| Compound | Space group | System | Theory | Theoretical band gap [eV] |
|---|---|---|---|---|
| barium chloride | Pnma | - | HSE06@PBE | 6.21 |
| AlAs$_{2}$B$_{3}$P$_{2}$ (11$\bar{2}$0) | R3m | 8.5 Å thick | DFT (LDA) | 0.32 |